DFT results

| compound | system | method | remark | result |
|---|---|---|---|---|
| clean Mo(110) + 21.5 H/nm² | recoil ejection of MoH from the surface, kick along the outward normal to the group MoH as a whole with ligands that it shared with its neighbours, which has 10 Mo-Mo, 3 Mo-H and 1 H-Mo bonds to the surface and whose Mo lies 1.17 Å below the highest atom, 0.84 nm² cell at 0 K | PBEsol on r2SCAN geometries | the same calculation in r2SCAN missed its lab check on differences between elements' cohesive energies | unrelaxed removal energy of neutral MoH (all atoms fixed) 10.62 eV |
| reconstructed clean monoclinic HfO2(001) after O → 2 Cl replacement at a density of 5.7 per nm² | recoil ejection of HfCl4 from the surface, kick along the outward normal to the group HfCl4 as a whole with ligands that it shared with its neighbours, which has 2 Hf-O and 3 Cl-Hf bonds to the surface and whose Hf lies 2.26 Å below the highest atom, 1.06 nm² cell at 0 K | PBEsol on r2SCAN geometries | not checked against measurements | unrelaxed removal energy of neutral HfCl4 (all atoms fixed) 8.26 eV |
| Si(100)-(2×1), with one OH and one H on each dimer, and every OH on the same side of the row, then modified (OH replaced by F: 0.8 per nm²) | recoil ejection of SiF from the surface, kick along the outward normal to the group SiF as a whole, which has 3 Si-Si bonds to the surface and whose Si lies 2.11 Å below the highest atom, 1.18 nm² cell at 0 K | HSE06 on r2SCAN geometries | the same calculation in r2SCAN missed its lab check on differences between elements' cohesive energies | unrelaxed removal energy of neutral SiF (all atoms fixed) 6.46 eV |
| Si0.5Ge0.5(100)-(2×1), with one H on each dimer atom | recoil ejection of SiH from the surface, kick along the outward normal to the group SiH as a whole, which has 2 Si-Si and 1 Si-Ge bonds to the surface and whose Si lies 1.54 Å below the highest atom, 1.22 nm² cell at 0 K | HSE06 on r2SCAN geometries | not checked against measurements | unrelaxed removal energy of neutral SiH (all atoms fixed) 7.02 eV |
| clean Al(111) + 3.6 Br/nm² | recoil ejection of Br from the surface, kick along the outward normal to the Br atom, which has 1 Br-Al bond to the surface and is outermost, 0.83 nm² cell at 0 K | PBEsol on r2SCAN geometries | the same calculation in r2SCAN missed its lab check on differences between elements' cohesive energies | single-point removal energy of neutral Br with no geometry optimization 3.23 eV |
| initially clean TiN(100) with 8.4/nm² of its N exchanged for O | recoil ejection of TiO3 from the surface, kick along the outward normal to the group TiO3 as a whole with ligands that it shared with its neighbours, which has 2 Ti-N and 12 O-Ti bonds to the surface and whose Ti lies 0.36 Å below the highest atom, 0.71 nm² cell at 0 K | PBEsol on r2SCAN geometries | not checked against measurements | unrelaxed removal energy of neutral TiO3 (all atoms fixed) 21.55 eV |